Computed values

Calculations on NH3* + I* → NH2* + HI* on Mo/Si-terminated tetragonal MoSi2(110) with rev-vdW-DF2 yield a d(N–H) at the transition state for the bond being cleaved of 1.68 Å, a H-I bond length in the transition state (forming bond) of 1.75 Å, a magnitude of the imaginary frequency at the transition state in the rigid-slab approximation of 533 cm⁻¹, a Bader charge on the adsorbate in the transition state (net) of -0.62 e and a zero-point vibrational energy correction to the forward reaction barrier of -0.19 eV.

Calculations on the band of the antisymmetric C-H stretch of CH3 bonded to N (the lower in wavenumber of 2 such; 7 modes per cell) at the reacting site after the step Mg-O-H* + Hf(NMe2)4 → Mg-O-Hf(NMe2)3* + HNMe2 (earlier: MgCp2 binds at O-H and loses Cp as CpH, then H2O replaces the grafted group's Cp with OH, releasing CpH) on hydroxylated α-cristobalite SiO2(101) (single silanols, 4.9 OH/nm²) (slab model with a cell area of 1.6 nm²) with DFT (PBEsol) (remark: not checked against measurements; the product may have lower forms) yield an IR intensity per cell with the field normal to the surface of 58 km/mol.

With hybrid DFT (HSE06), we obtain for a C–Ga defect pair (C(O)–Ga(Hf)) in ordered Hf0.5Zr0.5O2 (Pc) (polar orthorhombic phase, Hf and Zr in alternate (001) planes, charge 0, spin 1/2, on the O site with 2 Hf and 1 Zr at a mean 2.11 Å, about C1 symmetry, nucleus: Zr with 7 O at 2.08 to 2.24 Å, 3.1 Å from the atom with the most spin) (remark: this charge is never the stable one) a quadrupolar coupling constant of ⁹¹Zr of -34.5 MHz, an electric field gradient asymmetry parameter of 0.76, a spin density integrated over the atom's Voronoi cell of 0.010 electrons, a s-orbital spin population in the atom's PAW sphere of 0.002 electrons, a p-orbital spin population in the atom's PAW sphere of 0.001 electrons and a d-orbital spin population in the atom's PAW sphere of 0.007 electrons.

Calculations on a Zn atom (with a share of the trapped electrons; neighbours O at 1.92, 1.92 and 2.33 Å; nearest metal Zn at 2.45 Å; 4.58 Å from the defect) at interstitial H (charge -1; as a hydroxyl; nearest metals Zn at 2.4 Å, Ga at 2.4 Å, Zn at 2.5 Å, Zn at 2.6 Å and Ga at 2.6 Å) in a-InGaZnO (In:Ga:Zn = 1:3:6) with LAK ΔSCF on r²SCAN geometries (remark: not checked against measurements; a learned potential made the glass; metals trap two of the electrons, and in HSE06 such forms are almost never as stable as charge +1; includes a lasting rearrangement of the glass; without the cell's charged background, about 0.2 eV higher per unit of positive charge) yield a ΔEB(Zn 2p) with respect to the pristine-film Zn average of -0.10 eV.

With DFT (PBEsol), we obtain for La solute at the Σ5(310)[001] STGB in bcc Mo (area per solute atom of 0.78 nm²) (remark: only its sign in r2SCAN was checked against measurements) a Rice-Wang strengthening energy per solute atom (positive = strengthening, negative = embrittling), solute in its most stable site on either fracture surface of -3.38 eV.

With DFT (r2SCAN), we obtain for a N–N defect pair (N(O)–N(O)) in C-type Sc2O3 (minimum-energy configuration at every charge state) (remark: the supercell may bias an open shell's anisotropy; not checked against measurements) a P_min (q = +3, EF at VBM), lowest principal value of the elastic dipole tensor Pij (P > 0 for expansion) of 7.7 eV, a second-largest principal value of the elastic dipole tensor Pij at q = +3 with the Fermi level at the valence band edge (positive sign for expansion) of 14.7 eV and a largest principal value of the elastic dipole tensor in charge state +3 with the Fermi level at the VBM (positive for lattice expansion) of 17.6 eV.

With rev-vdW-DF2//r²SCAN+rVV10, we obtain for diamond(100)-(2×1), with one H on each dimer atom, after replacing 15.8 H per nm² by Br (in-plane supercell area: 1.01 nm2) (remark: a rebuilt layer, which a real surface needn't reach; r2SCAN+rVV10 missed its lab check on level shifts) a ΔE_vac vs. the unmodified surface (referenced to the potential deep in the slab) of 1.96 eV.

Calculations on a surface As atom (bonded to 3 Ga, and to Si of the adsorbate; 0.4 Å below the adsorbate-free surface's top heavy atom) beside reacted SiH2I2 (split into H2ISi (on As) and I (on Ga)) on bare GaAs(110) (coverage 0.74 per nm²) with HSE06 ΔSCF on r²SCAN+rVV10 geometries (remark: its lab check passed, but had no case like this; other products may be lower) yield an arsenic 3d5/2 core-electron binding energy shift (ΔCEBE) from the same level in the substrate of 0.57 eV.